formula; space group; case; theory; remark; result
3C-SiC; -; (111) in-plane biaxial strain of -0.5%; DFT-PBEsol; -; lowest optical-branch frequency at the BZ center (negative for an imaginary mode) 793.0 cm-1
Al3P2As; #119; -; DFT (LDA); -; lowest optical-branch frequency at the BZ center (negative for an imaginary mode) 102.3 cm-1
In2S2Te; R3m; -; r²SCAN+rVV10; -; lowest optical-branch frequency at the BZ center (negative for an imaginary mode) -58.10 cm-1
Ge3O4; #55; -; DFT-r2SCAN; -; "lowest optical-branch frequency at the BZ center (negative for an imaginary mode) 87.54 cm-1; lattice thermal conductivity at 300 K, averaged over x, y and z 11.08 W m⁻¹ K⁻¹; mean κ_lat of the monoisotopic crystal at T = 300 K 11.49 W m⁻¹ K⁻¹"
InAl3N2P2; #156; -; DFT-HSE06; -; lowest optical-branch frequency at the BZ center (negative for an imaginary mode) 55.23 cm-1
BaSr2MgSi2O8; P-3m1; on the lattice of BaCa2MgSi2O8; CAM-B3LYP; -; lowest optical-branch frequency at the BZ center (negative for an imaginary mode) 80.05 cm-1
PtNi; #166; (11-20) in-plane biaxial strain of -1%; DFT-PBEsol; -; lowest optical-branch frequency at the BZ center (negative for an imaginary mode) 138.1 cm-1
CsRbP2F8; #5; -; DFT-PBEsol; -; "lowest optical-branch frequency at the BZ center (negative for an imaginary mode) 35.46 cm-1; relative permittivity εr (electronic contribution, averaged over directions) 2.104; zero-frequency electronic refractive index (directional average) 1.450"
Cu4Zn2Si2Se5S3; #1; +2.25% shear deformation between [001] and [100]; DFT-r2SCAN; -; lowest optical-branch frequency at the BZ center (negative for an imaginary mode) 54.75 cm-1
CrB-type NbB; -; -; DFT-r2SCAN; -; lowest optical-branch frequency at the BZ center (negative for an imaginary mode) 222.6 cm-1
HgSb2Se2Cl2; #12; -; PET-OMAD-S+D3(BJ) (machine-learned potential); -; lowest optical-branch frequency at the BZ center (negative for an imaginary mode) 27.42 cm-1
Ba2PtO4; #65; -; DFT-PBEsol; -; lowest optical-branch frequency at the BZ center (negative for an imaginary mode) 64.58 cm-1
Ga3AlAs2Sb2; Pmm2; on the lattice of Ga3AlP2Sb2; DFT-HSE06; -; lowest optical-branch frequency at the BZ center (negative for an imaginary mode) 53.07 cm-1
moncheite (PtTe2); -; -; rVV10; -; lowest optical-branch frequency at the BZ center (negative for an imaginary mode) 96.11 cm-1
HfPdGeSi; #31; -; DFT-HSE06; -; lowest optical-branch frequency at the BZ center (negative for an imaginary mode) 69.17 cm-1
K4GaI5; #79; with the lattice vectors of Rb4GaI5; DFT-r2SCAN; -; "lowest optical-branch frequency at the BZ center (negative for an imaginary mode) 11.47 cm-1; relative permittivity εr (electronic contribution, averaged over directions) 2.970; zero-frequency electronic refractive index (directional average) 1.723; birefringence Δn (ne − no) -0.014"
MgSn5; #189; -; DFT-r2SCAN; -; lowest optical-branch frequency at the BZ center (negative for an imaginary mode) 17.52 cm-1
Zr3ScAg4; #107; -; MACE-MPA-0 (machine-learned potential); -; lowest optical-branch frequency at the BZ center (negative for an imaginary mode) 59.71 cm-1
LiNbO3-type ZnGeO3; #161; +1% axial strain in the [11-20] direction; DFT-r2SCAN; -; "lowest optical-branch frequency at the BZ center (negative for an imaginary mode) 124.8 cm-1; relative permittivity εr (electronic contribution, averaged over directions) 4.315; zero-frequency electronic refractive index (directional average) 2.077"
Cs3KRb2Au3I3; #8; -; PET-MAD-S 1.6 (machine-learned potential); -; lowest optical-branch frequency at the BZ center (negative for an imaginary mode) 27.16 cm-1
Hg5SeTe4; #119; -; Stillinger-Weber (force field); -; lowest optical-branch frequency at the BZ center (negative for an imaginary mode) 29.92 cm-1
Pt2GeO6; #12; -; rVV10; -; lowest optical-branch frequency at the BZ center (negative for an imaginary mode) 103.2 cm-1
Te; #152; uniaxial strain ∥ [0001]: +1%, transverse dimensions constant; PBEsol+D3(BJ); doubtful: it relaxed to a cell whose proportions differ from the given one's by over 8%; lowest optical-branch frequency at the BZ center (negative for an imaginary mode) 77.72 cm-1
Sr3Lu2O5Te; #123; -; SevenNet-l3i5 (machine-learned potential); -; lowest optical-branch frequency at the BZ center (negative for an imaginary mode) -82.07 cm-1